DFT results

## In2GaAlN4 [P21], +4.5% shear strain between [100] and [010]
PET-MAD-S 1.6 (machine-learned potential) results
minimum optical phonon frequency ω_min at the Γ point (imaginary modes negative): 103.6 cm^-1

## Na3LiI4 [R-3m]
PBEsol results
hole effective mass m_h* harmonically averaged over directions: 0.831 m_e

## Hf2CS [P63/mmc], on the lattice of Ti2CS
r2SCAN+rVV10 results
density of states within about 0.2 eV of the Fermi energy: 0.130 states/eV per atom

## CoNi2Si6 [Immm], +1.5% biaxial strain in the (001) plane
PBEsol results
a-axis length: 3.836 Å
b-axis lattice constant: 5.430 Å
c: 11.20 Å
crystal density: 4.907 g/cm^3
mean distance to the closest neighbouring atom: 2.312 Å
distance from silicon to the closest atom in its first coordination shell: 2.300 Å

## Ag2InN2I [I-4m2], +1.5% biaxial strain in the (001) plane, other dimensions held
PBE results
density of states within about 0.2 eV of the Fermi energy: 0.343 states/eV per atom

## TiFe3O6 [R3]
PBE results
magnetic moment per atom: 0.4 μB/atom

## Ruddlesden–Popper Sr4V3O10
PBE results
cell volume per atom: 12 Å³/atom

## Pb5C4Ge [P3m1]
rev-vdW-DF2 results
cell volume per atom: 21 Å³/atom

## NaLaTa2O6 [P4/mmm]
SevenNet-l3i5 (machine-learned potential) results
cell volume per atom: 13 Å³/atom

## TiSi2C3 [P3m1]
PBEsol results
crystal density: 3.457 g/cm^3
mean distance to the closest neighbouring atom: 1.913 Å
a-axis length: 3.143 Å
c: 7.862 Å
mean distance between the titanium site and the 4 closest atoms: 2.005 Å

## GaAlPSb [R3m]
MACE-MPA-0 (machine-learned potential) results
elastic stiffness c44: 27.22 GPa

## Ta5CrC3Si3 [Cm]
SevenNet-0 (machine-learned potential) results
minimum optical phonon frequency ω_min at the Γ point (imaginary modes negative): 73.61 cm^-1